First-principles data

Formula  Space group  Case  Theory  Remark  Result
Ca₆Ba  #148  (10-10) slab, 9.5 Å thick film  AM05  -  DOS near EF (about ±0.2 eV) 1.094 states/eV per atom
RuHf₂Si₂  #127  (100) slab, 9.4 Å thick film  r²SCAN+SOC  -  DOS near EF (about ±0.2 eV) 0.586 states/eV per atom
FeCo2Al3  P4/mmm  (101) surface, 10.7 Å film  r²SCAN  -  DOS near EF (about ±0.2 eV) 0.425 states/eV per atom; electron spin polarization in an energy window around EF 0.43 %; maximum spin magnetic moment on a single atom 2.833 Bohr magnetons
Cu₅Au₄Ni  #123  (110) slab, 6.2 Å thick film  AM05  -  DOS near EF (about ±0.2 eV) 0.494 states/eV per atom
NbPbF₆  #225  (001) slab, 8.8 Å thick film  HSE  doubtful: a missing or small moment may come from starting with too little spin, or none  DOS near EF (about ±0.2 eV) 0.682 states/eV per atom
AlCoNb  #62  (100) slab, 9.0 Å thick film  r²SCAN  -  DOS near EF (about ±0.2 eV) 0.815 states/eV per atom
Ni₄CaGe₆  #121  (001) slab, 4.4 Å thick film  HSE  doubtful  DOS near EF (about ±0.2 eV) 0.368 states/eV per atom
Al₃Ir₂Ca₂  #12  (100) slab, 9.4 Å thick film  LDA  -  DOS near EF (about ±0.2 eV) 0.622 states/eV per atom
NiNb₄As  #124  (101) slab, 7.8 Å thick film  mTASK  -  DOS near EF (about ±0.2 eV) 0.820 states/eV per atom
Au₂U  #191  (10-10) slab, 4.1 Å thick film  r²SCAN  not the ground state  DOS near EF (about ±0.2 eV) 0.813 states/eV per atom; electron spin polarization in an energy window around EF 63.11 %; maximum spin magnetic moment on a single atom 3.311 Bohr magnetons
Al₅Cu₂NiIr₂  #38  -  HISS  -  DOS near EF (about ±0.2 eV) 0.174 states/eV per atom
LaCo2  P6/mmm  (11-20) surface, 3.9 Å film  GGA-PBEsol  -  DOS near EF (about ±0.2 eV) 1.622 states/eV per atom; electron spin polarization in an energy window around EF -64.46 %; maximum spin magnetic moment on a single atom 1.300 Bohr magnetons
SnAg₃  #44  -  GGA-PBEsol  -  DOS near EF (about ±0.2 eV) 0.286 states/eV per atom; average electron speed at the Fermi level 10.03 10⁵ m/s
La5Cu4Zn  P4/mmm  (110) surface, 10.2 Å film  r²SCAN  -  DOS near EF (about ±0.2 eV) 0.962 states/eV per atom
Sn₂Ni₃Zr₂  #160  (11-20) slab, 4.3 Å thick film  GGA-PBEsol  -  DOS near EF (about ±0.2 eV) 1.192 states/eV per atom
Al₅CuPtCo  #99  -  HSE  -  DOS near EF (about ±0.2 eV) 0.284 states/eV per atom; electron spin polarization in an energy window around EF 7.36 %; maximum spin magnetic moment on a single atom 1.246 Bohr magnetons
WNb₃  #166  (0001) slab, 5.6 Å thick film  r²SCAN  doubtful  DOS near EF (about ±0.2 eV) 0.923 states/eV per atom
Sc₂Te  -  (100) film, ~8 Å thick, outermost Sc replaced by In  vdW-DF3-opt1  -  DOS near EF (about ±0.2 eV) 0.970 states/eV per atom
BaScAs  P4/nmm  (101) surface, 11.9 Å film  r²SCAN+SOC  -  DOS near EF (about ±0.2 eV) 1.032 states/eV per atom
MoTaTe₄  #31  sheet, 2 layers thick  rVV10  -  DOS near EF (about ±0.2 eV) 0.453 states/eV per atom
CoIn2  -  (101) film, about 8 Å thick, with Fe for the outermost Co  vdW-DF2  -  DOS near EF (about ±0.2 eV) 0.807 states/eV per atom; electron spin polarization in an energy window around EF -29.49 %; maximum spin magnetic moment on a single atom 1.974 Bohr magnetons
Cu₂MoTi₃  #123  (110) slab, 8.9 Å thick film  r²SCAN  -  DOS near EF (about ±0.2 eV) 1.098 states/eV per atom
AlGa₃La  #107  (100) slab, 11.2 Å thick film  HSE  -  DOS near EF (about ±0.2 eV) 0.265 states/eV per atom
GaAg₂SrS₄  -  (100) film, approximately 10 Å thick, indexed in the ordered unit cell, with O on the outermost S sites  HSE  -  DOS near EF (about ±0.2 eV) 0.284 states/eV per atom